DFT results

With transition-state theory on r2SCAN+rVV10, we obtain for the reaction C6H15OSi* + H* → C6H16OSi at a full inhibitor layer of butyl(dimethylamino)dimethylsilane (bound by SiMe2(nBu)(NMe2) + H* → SiC6H15* + C2H7N; 2.1 per nm²) on a-SiO2 slab with 4.1 surface OH per nm² (in-plane cell area 1.45 nm²) (remark: this method missed its lab check on layers' densities and losses; a higher saddle may lie on the way; an unconfirmed saddle; one patch of a glass that a learned potential made; the saddle covers only part of the step; the slab has a lower form; with estimated vibrations) a Arrhenius activation energy of the forward reaction (250 °C) of 2.08 eV, a log10 of the prefactor of the forward reaction in s⁻¹ (250 °C) of 13.5, a log10 of the rate constant of the forward reaction in s⁻¹ (250 °C) of -6.6 and a log10 of the reverse rate constant in s⁻¹ (250 °C) of 11.0.

Calculations on TiCl4 on an aminated monoclinic HfO2(001) slab with 3.8 bridging NH2 and 3.8 bridging OH per nm² (adsorbed without dissociation, 0.95/nm²) with RPBE-D3//r2SCAN+rVV10 (remark: not checked against measurements; the surface is metastable, as it has a lower form) yield an adsorption energy (negative if bound) of -1.47 eV.

Calculations on an O atom (bonded to 3 In and 1 Zn; 3.25 Å from the defect) at interstitial H (charge +1; as a hydroxyl; nearest metals In at 2.6 Å, In at 2.7 Å, Zn at 2.7 Å, Zn at 2.8 Å and Zn at 3.0 Å) in amorphous indium gallium zinc oxide with an atomic ratio of In:Ga:Zn = 2:1:2 with HSE06 on r2SCAN geometries (remark: such values missed their lab check; a learned potential made the glass) yield a quadrupole coupling C_Q of ¹⁷O of 3.27 MHz.

With r2SCAN+rVV10 with PBEsol's Born charges and ε∞, we obtain for CaTiO3 crystallized in a perovskite lattice ((110) film at +2% biaxial strain, space group Pna21, pseudocubic axes a ≤ b, single domain at 0 K and fixed strain) (remark: this method missed its lab check; the cell is polar, so this may be a frozen ferroelectric's response; r2SCAN+rVV10 overestimates undoped CaTiO3's permittivity) a lowest principal static permittivity of 72.9, a middle principal static permittivity of 218 and a highest principal static permittivity of 250.

With transition-state theory on optB88-vdW//r2SCAN+rVV10, we obtain for the reaction HfCp(NMe2)3 → Hf(C5H5)(NMe2)2* + NMe2* (HfCp(NMe2)3 = (cyclopentadienyl)tris(dimethylamido)hafnium) at a full inhibitor layer of iodoethane (bound by EtI → C2H4* + I* + ½ H2; 2.5 per nm²) on clean Ru(0001) (A = 1.57 nm², P = 10 Pa) (remark: not checked against measurements; from a constrained structure, not a true saddle; the inhibitors move aside, over an unknown barrier; with estimated vibrations) a log10 of the rate constant of the reaction from the adsorbed state in s⁻¹ (250 °C) of -15.2.

Calculations on an adlayer of AlCl on Pt(111) (1.29 nm² cell) with optB88-vdW//rev-vdW-DF2 (remark: not checked against measurements; may be far too high, as forms that rebuild the surface were set aside) yield a mean adsorption energy per adsorbate (negative if bound) (9.3 per nm²) of -3.52 eV.

With r2SCAN on r2SCAN+rVV10 geometries, we obtain for the adsorbed product of the step O-H* + MoOCl4 → O-MoOCl3* + HCl on hydroxylated α-Al2O3(0001) surface with 15.3 bridging OH groups per nm² (adsorbate coverage of 0.73 per nm²) (remark: the product may have lower forms) a shift of the vacuum level by the adsorbate (relative to the adsorbate-free surface) of 1.75 eV.

With LAK on r2SCAN geometries, we obtain for a Ga atom (bonded to 5 O; 2.33 Å from the defect) at an O vacancy (charge +2; the missing O was bonded to 2 Ga and 1 Zn; nearest metals Zn at 2.0 Å, Ga at 2.2 Å, Ga at 2.3 Å, Ga at 2.5 Å and Ga at 3.3 Å) in amorphous indium gallium zinc oxide with an atomic ratio of In:Ga:Zn = 2:1:1 (remark: such values missed their lab check; a learned potential made the glass) a quadrupole coupling C_Q of ⁷¹Ga of -15.5 MHz.

With LAK on r2SCAN geometries, we obtain for an O atom (bonded to 2 In and 1 Zn; 1.82 Å from the defect) at interstitial H (charge -1; as a hydroxyl; nearest metals Ga at 2.5 Å, In at 2.6 Å, Zn at 2.8 Å, Zn at 2.9 Å and In at 3.1 Å) in a-InGaZnO4 (remark: such values missed their lab check; a learned potential made the glass; it may ionize in a larger cell; metals trap two of the electrons, and in HSE06 such forms are almost never as stable as charge +1) a quadrupole coupling C_Q of ¹⁷O of 3.23 MHz.

With ωB97X-D3(BJ), we obtain for gaseous LaO(OH)⁻ (doublet, anion of: hydroxooxolanthanum) a harmonic wavenumber (mode 1 of 6 in ascending order) of 148 cm-1, a harmonic wavenumber (mode 2 of 6 in ascending order) of 342 cm-1, a harmonic wavenumber (mode 3 of 6 in ascending order) of 393 cm-1, a harmonic wavenumber (mode 4 of 6 in ascending order) of 456 cm-1, a harmonic wavenumber (mode 5 of 6 in ascending order) of 734 cm-1 and a harmonic wavenumber (mode 6 of 6 in ascending order) of 3942 cm-1.

With DFT (r2SCAN), we obtain for an O atom (bonded to 1 In and 3 Ga; to 3 Ga without the defect; 3.77 Å from the defect) at interstitial H (charge -1; as a hydroxyl; nearest metals Ga at 2.4 Å, In at 2.5 Å, In at 2.8 Å, Ga at 2.9 Å and Ga at 3.0 Å) in amorphous InGaO_x (In/Ga = 1/2) (remark: such values missed their lab check; a learned potential made the glass; it may ionize in a larger cell; metals trap two of the electrons, and in HSE06 such forms are almost never as stable as charge +1) a quadrupole coupling C_Q of ¹⁷O of 4.20 MHz and a field-gradient asymmetry η of 0.83.

With DFT (r2SCAN), we obtain for an O atom (bonded to 2 Ga and 1 Zn; 2.51 Å from the defect) at an O vacancy (charge 0; the missing O was bonded to 2 Ga and 2 Zn; nearest metals Ga at 1.4 Å, Ga at 1.6 Å, Zn at 2.3 Å, Zn at 2.8 Å and Zn at 2.9 Å) in amorphous GaZnO_x (Ga/Zn = 1/1) (remark: such values missed their lab check; a learned potential made the glass) a quadrupole coupling C_Q of ¹⁷O of 5.29 MHz and a field-gradient asymmetry η of 0.57.

With RPBE on r2SCAN geometries, we obtain for dissolved Ru in Ta2N (P-31m) (rich limits set by the pure elements or spontaneous vacancies, ignoring other compounds) (remark: the same calculation in r2SCAN missed its lab check) an equilibrium activation energy of diffusion by Ta vacancies, from its most stable site (Ta-rich) of 4.93 eV and an equilibrium activation energy of diffusion by Ta vacancies, from its most stable site (N-rich) of 3.75 eV.

With rev-vdW-DF2, we obtain for RuH2* dissociation to RuH* + H* over the Ru/Si-terminated CsCl-type RuSi(110) slab (remark: this method missed its lab check) an activation barrier from the adsorbed reactant of 0.51 eV.

Calculations on Co solute in dimolybdenum carbide (Pbcn) (Δμ_i ≤ 0 and vacancy E_f ≥ 0 as the only bounds on the rich limits, no limits from other compounds) with PBEsol on r2SCAN geometries (remark: the same calculation in r2SCAN missed its lab check; this route is in doubt) yield an equilibrium activation energy of diffusion by Mo vacancies, from its most stable site (Mo-rich) of 5.17 eV and an equilibrium activation energy of diffusion by Mo vacancies, from its most stable site (C-rich) of 4.87 eV.

With scalar-relativistic r2SCAN, we obtain for the Pd + Os system (two neutral atoms in free space) (lowest state identified, spin-unrestricted SCF) an expectation value of S² (0.9 Å apart) of 2.02, an expectation value of S² (1 Å apart) of 2.06, an expectation value of S² (1.1 Å apart) of 2.01, an expectation value of S² (1.2 Å apart) of 2.01, an expectation value of S² (1.3 Å apart) of 0.00 and an expectation value of S² (1.4 Å apart) of 2.01.